MoSeTe (space group Pm) by DFT (LDA) -> density of states N(E) averaged over approximately E_F ± 0.4 eV 0.376 states/eV per atom
La₂MnSe₂Te₂, sheet by DFT (LDA) -> total magnetic moment per atom 0.7 μ_B/atom
LaY2LuO6 (space group Cm), -0.75% biaxial strain in the (100) plane by MACE-MPA-0 (machine-learned potential) -> V/N 15 Å³ per atom
ordered Mg₀.₅Zn₀.₅O (space group Cm) by DFT-PBEsol -> V/N 12 Å³ per atom
A15 trichromium silicide, +2% biaxial strain in the (110) plane, other dimensions held by SCAN -> density of states N(E) averaged over approximately E_F ± 0.2 eV 0.683 states/eV per atom
Mn₂CaBaO₆ (space group P-6m2), on the lattice of BaSrMn2O6 by DFT-PBE -> total magnetic moment per atom 0.6 μ_B/atom
TaBiBa₂O₆ (space group Pmm2) by rev-vdW-DF2 -> density 7.154 g cm⁻³, average nearest-neighbor distance 2.137 Å, a-axis length 4.075 Å, b lattice parameter 7.990 Å, c-axis lattice parameter 5.422 Å, mean Ba-site bond distance (CN = 6) 2.804 Å
zinc-blende cadmium monoxide, +1.5% biaxial strain in the (001) plane, other dimensions held by PET-OMat-S (machine-learned potential) -> strain energy 4.462 meV per atom, half-trace of the in-plane stress tensor (compression negative) 2.687 GPa
ordered Sn₀.₇₅Ge₀.₂₅Se (space group Pm), +0.5% biaxial strain in the (001) plane by rev-vdW-DF2 -> V/N 27 Å³ per atom
AlScLu₂O₆ (space group P4/mmm) by B3LYP -> theoretical E_gap 4.5 eV
AlBiSe₃ (space group R3c) by HSE06@PBE -> theoretical lowest direct bandgap 1.781 eV
SnGe₂WO₈ (space group Cmm2) by DFT-PBE (remark: doubtful: it includes the strain energy of another functional's geometry) -> ΔH_f -1.6 eV/atom